Simulation summary

Calculations on GeO2 (space group P321) with hybrid DFT (HSE06) yield a net magnetization of 0.00 μ_B/atom.
With DFT (r2SCAN), we obtain for TlBiZr2Se6 (space group R-3) a net magnetization of 0.00 μ_B/atom.